r²SCAN predicts that Pt at the Rh position (Pt_Rh) in trigonal Al3PdRh2Zr3 in #157 (1-in-6 replacement) has a DOS near EF (about ±0.4 eV) of 0.432 states/eV per atom.
optB88-vdW gives Hf at the Y position (Hf_Y) (next to 2 Al and 6 Zn) in orthorhombic AlY4Zn3 in #47 (1-in-16 replacement) a DOS near EF (about ±0.4 eV) of 0.798 states/eV per atom.